formula & space group & case & method & remark & result \\
\hline
Zr2WSiO8 & R3m & +0.75% uniaxial strain along [0001] & WC & doubtful: the average over energy may be far from the value at the Fermi level itself, and can even change the other way & electronic DOS in a window of about ±0.4 eV centered on the Fermi energy 0.322 states/eV per atom \\
CrBr2 & P42/mnm & - & PBE & - & magnetic moment per atom 1.33 μ_B/atom \\
NbMoSe4 & P-6m2 & - & r2SCAN+rVV10 & - & electronic DOS in a window of about ±0.2 eV centered on the Fermi energy 0.441 states/eV per atom \\
TiNbAl6 & Cmmm & - & r²SCAN & - & volume per atom 15.7 Å³ per atom \\